Crystal & Theory & Remark & Reaction energy (each species adsorbed separately) [eV] \\
\hline
reaction MoCp(CO)2* → MoCp(CO)* + CO* on Mo(111) & rev-vdW-DF2 & this method puts whole depositions too far uphill & -0.07 \\